Task: estimate the r2SCAN result for Cs4Pb4I7Cl5 [Pm].
Answer: theoretical density 4.753 g/cc, mean nearest-neighbour distance 3.144 Å, lattice parameter along the a axis 10.68 Å, lattice constant b 4.665 Å, length of lattice vector c 17.01 Å and interaxial angle β in the conventional cell 90.25 deg

Task: estimate the r2SCAN result for a neutral Ag-on-Ni antisite in Ni2AgZnF8 [Cmmm, #65] (24-atom cell) (remark: not the ground state).
Answer: total spin magnetic moment of the cell 5.028 μB and largest local spin magnetic moment μ_spin 1.724 μB

Q: What does PBEsol give for MgZnHg4Se6 [Cm, #8]?
A: The G_Hill is 15.78 GPa, the VRH-averaged elastic modulus E is 43.02 GPa, the frequency of the highest optical mode at Γ in the computed cell is 279.6 cm^-1, the ΔH_mix relative to MgHg2Se3 (Imm2) and ZnHg2Se3 (Imm2) is 0.919 meV/atom, the ν_VRH is 0.363 and the aggregate compressional wave velocity V_P is 3.255 km s⁻¹.

Task: estimate the SOGGA11 result for In substituting for Si in Mg2SiO4 (magnesium orthosilicate) [P-3m1, #164] (25% In) (remark: doubtful: the moment doesn't fit the electron count, so bands are partly filled on this k-mesh).
Answer: total spin magnetic moment of the cell 0.890 μB and largest local spin magnetic moment μ_spin 0.203 μB

Task: estimate the HSEsol result for a (0001)-oriented surface of Sn2Se3 (tin sesquiselenide) [R-3c, #167] (13.0 Å film).
Answer: calculated minimum direct band gap 0.673 eV

Q: What does HSE06 give for a neutral La interstitial in LaAu6Si2 [P4/mmm, #123] (36-atom cell)?
A: The mean density of states in a window of roughly ±0.4 eV centred on E_F is 0.294 states/eV per atom.

Q: What does r2SCAN give for K substituting for Cs in CsTcCl6 [R-3m, #166] (1 in 4) (remark: doubtful: the average over energy may be far from the value at the Fermi level itself, and can even change the other way)?
A: The mean density of states in a window of roughly ±0.4 eV centred on E_F is 0.898 states/eV per atom.

Task: estimate the r2SCAN result for AuBS2 [P21].
Answer: elastic Debye temperature θ_D 285.2 K

Q: What does r2SCAN give for Nb substituting for Sc (site 1 of 2) in Sc4InSnC2 [P-6m2] (1 in 16)?
A: The substitutional energy is 0.3 eV.

Task: estimate the HISS result for Pb7SnS6Se2 [P-1, #2].
Answer: calculated largest gap near E_F 0.810 eV and calculated energy gap between occupied and unoccupied states 0.810 eV

Task: estimate the MACE-MPA-0 (machine-learned potential) result for Ta2TiW3Mo10 [Pmmm, #47].
Answer: volume per atom 16 Å^3/atom

Task: estimate the HSE06 result for a (11-20)-oriented surface of KTaO3 (KTO) [R-3, #148] (10.9 Å film).
Answer: mean nearest-neighbour distance 2.060 Å, geometric slab thickness excluding atomic radii 10.60 Å and shortest interatomic contact 1.784 Å

Q: What does HISS give for Nb substituting for Ti (next to 3 C) in Ti5Al2C2N [R-3m, #166] (1 in 20)?
A: The mean density of states in a window of roughly ±0.4 eV centred on E_F is 0.275 states/eV per atom.

Task: estimate the HSE06 result for a (10-10)-oriented surface of Sr2NiCu [P63/mmc, #194] (3.6 Å film) (remark: doubtful: it includes the strain energy of another functional's geometry).
Answer: E_surf 0.7 J/m2

Q: What does r²SCAN+rVV10 give for MoCl3Br [Immm, #71]?
A: The formation energy per atom is -1.1 eV per atom.

Q: What does r²SCAN+SOC give for a (001)-oriented surface of MoIr2 [I41/amd, #141] (11.5 Å film)?
A: The WF is 5.0 eV.